Computed values

We ran r2SCAN+rVV10 on HF adsorbed on the clean m-ZrO₂(1̄11) surface (coverage 0.75 per nm², intact) (remark: not checked against measurements; at best metastable, as a reacted form is lower in r2SCAN+rVV10) and found that its binding energy to the surface (negative if bound) is -0.43 eV.
We ran HSE06-D3(BJ)//r2SCAN+rVV10 on the reaction O-H* + Ru(acac)2(CO)2 → O-Ru(acac)(CO)2* + Hacac (Ru(acac)2(CO)2 = bis(acetylacetonato)dicarbonylruthenium) at a full inhibitor layer of acetic acid (bound by AcOH + OH* → C2H3O2* + H2O; 3.4 per nm²), less one molecule per cell, on amorphous SiO₂ surface with an OH density of 4.1 nm⁻² (1.45 nm² cell) (remark: not checked against measurements; one patch of a glass that a learned potential made; the slab has a lower form) and found that its apparent activation energy relative to the separated reactants is 0.30 eV, its reaction barrier from the adsorbed state is 1.37 eV, its change in transition-state energy on inhibition, inhibited minus uninhibited, most favourable site on each surface is 0.70 eV, its ΔE_rxn (separated reactants → adsorbed products) is -0.36 eV and its E(separated products) − E(separated reactants) is 0.45 eV.
When the (010) 180° domain wall in orthorhombic Pca21 HfO₂ (with the tetragonal pattern reversed and the polar layers shifted by half a cell, strained across the polar axis by +1.5% along a and 0% along b) is calculated with r2SCAN+rVV10 (remark: not checked against measurements), the σDW is 453.9 mJ/m², the DW motion barrier for a uniform one-step displacement of the whole wall, O confined to its cation tetrahedron is 251.5 mJ/m², the ΔP across the domain wall with O confined to its cation tetrahedron is 102.2 μC cm⁻² and the dilation across the domain wall is 6 pm.
We ran rev-vdW-DF2//r2SCAN+rVV10 on the reaction Et* + H* → C2H6 (ligand's removal by adsorbed hydrogen; following C2H6 → Et* + H*) on bare Ir(111) (1.02 nm² cell) (remark: not checked against measurements) and found that its activation barrier is 0.64 eV and its Eb,rev referenced to the adsorbed products is 0.62 eV.
We ran ωB97M-V//ωB97X-D3(BJ) on the gas-phase dissociative ionization e⁻ + WHF5 → WF5⁺ + H + 2 e⁻ (remark: not checked against measurements) and found that its thermodynamic threshold (T = 0 K) is 11.09 eV.
We ran ωB97X-D3(BJ) on the gas-phase protolysis MoH2Cp2 + HCl → MoHCp2Cl + H2 and found that its activation entropy at 298 K and 1 bar relative to the separated reactants on the singlet surface is -132.5 J/(mol K) and its ZPE correction to the singlet barrier height measured from the isolated reactants is 2.2 kJ mol⁻¹.
When one CO on free-standing 1L h-BN with a ring hexavacancy (6 edge atoms, one H each) (in its physisorption well on the way out) is calculated with r2SCAN+rVV10, the distance between the center of mass and the sheet midplane is 2.49 Å, the lateral distance of the center of mass from the defect center is 0.55 Å, the angle between the line from the molecule's O to its C and the normal that points away from the sheet is 85 degrees, the q_Bader(molecule) is -0.01 e, the distance between the closest pair of molecule C and sheet B atoms is 3.24 Å and the distance between the closest pair of molecule C and sheet H atoms is 2.93 Å.
We ran DFT (r2SCAN) on O_i in a-InGaZnO₄ (quench rate 270 K/ps) (at a site where it rests at charge 0 as a peroxide ion, with O bonded to Ga at 1.98 Å, Ga at 2.12 Å, and O bonded to In at 2.09 Å, In at 2.22 Å) (remark: a learned potential made the glass; not checked against measurements, and a related check on crystals missed; one site in one model) and found that its transition level ε(2-/0) measured from the VBM is 0.15 eV.
We ran r2SCAN+SOC on Zr₅Sb₃S (P6₃/mcm, No. 193) (r2SCAN structure) and found that its product of bulk resistivity and electron mean free path for current along a, with constant mean free path is 33.6 ×10⁻¹⁶ Ω m², its ρλ along the c axis at constant λ is 16.4 ×10⁻¹⁶ Ω m² and its ρ0λ from the directionally averaged conductivity in the constant-mean-free-path approximation is 24.9 ×10⁻¹⁶ Ω m².
When *Al(N(CH₃)₂)2I → *Al(N(CH₃)₂)I + *N(CH₃)₂ over γ-TiAl(110) (Al-terminated) is calculated with harmonic transition-state theory on rev-vdW-DF2 (remark: this method missed its lab check on barriers), the log10(k1/s⁻¹), forward step, T = 200 °C is 5.3, the log10(k1/s⁻¹), forward step, T = 300 °C is 6.7, the log10(k1/s⁻¹), forward step, T = 400 °C is 7.7, the log10(k_rev/s⁻¹) at 300 °C, per site at unit coverages is 6.1 and the reactive sticking coefficient at 300 °C (log10) is 0.0.
We ran r2SCAN+rVV10//rev-vdW-DF2 on the reaction Ru(MeCp)2(g) + 12 NH3(g) → Ru(s) + 12 HCN(g) + 19 H2(g) (remark: this method missed its lab check, putting depositions too far uphill) and found that its E_elec(products) − E_elec(reactants) is 28.59 eV, its reaction free energy at 200 °C with each gas at 1 bar is 12.58 eV, its reaction free energy at 300 °C with each gas at 1 bar is 10.16 eV and its reaction free energy at 400 °C with each gas at 1 bar is 7.69 eV.
We ran PBEsol ΔSCF on r2SCAN+rVV10 geometries on a P atom (in PH2; bonded to 2 H, and to 3 Co of the surface) of reacted PH3 (split into PH2 (on Co) and H (on Co)) on bare Co(0001) (coverage 1.19 per nm²) (remark: not checked against measurements; other products may be lower) and found that its shift in P 2p3/2 core ionisation energy (binding energy plus adsorbate-free surface work function) relative to phosphorus attached to 3 H in PH₃ gas is -2.37 eV.
We ran PBEsol ΔSCF on r2SCAN+rVV10 geometries on an F atom (bonded to Ta; F-Ta 1.87 Å) of intact adsorbed TaF5 on bare RuAl(110) (coverage 1.00 per nm²) (remark: not checked against measurements) and found that its chemical shift ΔEb of the F 1s photoelectron line against TaF₅ vapour (F on Ta, 1.84 Å from its non-hydrogen neighbour) once the substrate's work function before adsorption is added is -3.86 eV.
When the reaction TiCl4(g) + 3 Al(CH3)3(g) → Al3Ti(s) + 5/2 C2H6(g) + 4 CH3Cl(g) is calculated with ωB97M(2) with measured sublimation enthalpies and rev-vdW-DF2's formation energy of the solid (remark: the same calculation in ωB97M-V missed its lab check), the heat of reaction at 298 K (ΔH) is 2.64 eV.
We ran ωB97X-D3(BJ) on gaseous LaS (name: lanthanum monosulfide) and found that its La partial atomic charge (Hirshfeld) is 0.55 e, its S partial atomic charge (Hirshfeld) is -0.55 e, its Hirshfeld spin density on La is 0.99 and its Hirshfeld spin density on S is 0.01.
We ran ωB97M-V//ωB97X-D3(BJ) on the gas-phase ligand exchange RhCp(CO)2 + Al(CH3)3 → Rh(CH3)(CO)2 + Al(CH3)2Cp and found that its κ_Eckart (highest TS, 100 °C) is 1, its κ_Eckart (highest TS, 200 °C) is 1, its κ_Eckart (highest TS, 300 °C) is 1 and its κ_Eckart (highest TS, 400 °C) is 1.
We ran DFT (r2SCAN) on La2Ir3Ge5 (Ibam) (r2SCAN structure, axes c < a < b) and found that its mean Fermi velocity vF is 3.93 ×10⁵ m/s.
We ran scalar-relativistic ωB97M-V on the Ca–Kr pair (neutral atoms, isolated) (lowest electronic state found, head-on collision, by centre-of-mass energy) (remark: not checked against measurements) and found that its r_min at 1 eV is 2.524 Å, its r_min at 3 eV is 2.148 Å, its r_min at 10 eV is 1.782 Å, its r_min at 30 eV is 1.449 Å, its r_min at 100 eV is 1.091 Å and its r_min at 300 eV is 0.808 Å.
We ran rev-vdW-DF2 on Mg substituting for one Ni atom at a depth of 4.0 Å in Ni/Si-terminated NiSi(111) (axes b < a < c) and found that its h_Mg above the clean-surface top atomic plane is -3.82 Å, its off-site displacement of Mg is 0.22 Å, its d_min(Mg–Si) is 2.47 Å, its d_min(Mg–Ni) is 2.62 Å, its Bader charge on Mg is 1.49 e and its maximum atomic displacement d_max in the host is 0.30 Å.
When the aqueous oxidation of the In-N bond of In(OH)2(H2O)-NH2 (a cluster model of InN) by Br2 (3 further explicit waters, etchant at 1 mol/L, multistep oxidation) is calculated with r2SCAN-D4/SMD//B3LYP-D4 (remark: this method missed its lab check; rough, as its top isn't a saddle; the metal has fewer neighbors than in many solids, so may react far more easily than its film; the metal may hold too few waters; ωB97M-V's barriers on metals are below measured ones), the effective activation Gibbs energy at 25 °C (maximum rise above the lowest preceding minimum, reactants included) is 63.7 kJ mol⁻¹ and the log₁₀(k_TST/s⁻¹) per bond (25 °C, [etchant] = 1 M) is 1.6.
We ran r2SCAN-D4//ωB97X-D3(BJ) on gaseous RhCl2 (name: rhodium dichloride) (remark: the doublet is spin-contaminated, so the true gap may differ much) and found that its ΔE_elec (doublet − quartet) is 0.25 eV.
We ran DFT (PBEsol) on anatase TiO2 with 1 Ga for Ti and 1 interstitial Li in 16 formula units (lowest arrangement found, stress-free, space group C2) (remark: not checked against measurements) and found that its lowest Γ-point optical phonon frequency (49-atom cell, no LO-TO splitting) is 68 1/cm and its Gamma-point frequency of the top optical branch (49-atom cell, nonanalytic term omitted) is 802 1/cm.
When an O vacancy with added 2 H near the interface of amorphous Al2O3 on bixbyite In2O3(001) (5.2 Å into the amorphous Al2O3 from interface 1) is calculated with DFT (r2SCAN) (remark: one site in one model; one charge is only metastable; the same calculation in HSE06 missed its lab check), the +2/0 thermodynamic transition level with respect to the VBM of bixbyite In₂O₃ is 2.96 eV.
When the Zr–Mo pair (neutral atoms, isolated) (lowest electronic state found, head-on collision, by centre-of-mass energy) is calculated with scalar-relativistic LDA (remark: not checked against measurements), the r_min at 1 eV is 1.606 Å, the r_min at 3 eV is 1.565 Å, the r_min at 10 eV is 1.470 Å, the r_min at 30 eV is 1.324 Å, the r_min at 100 eV is 1.112 Å and the r_min at 300 eV is 0.900 Å.